When Fe2O5 (I422, tetragonal) (transition: Néel) is calculated with HSE06 fit to orders, Monte Carlo, the T_N from exchange constants fitted to HSE06 energies of spin configurations is 545 K.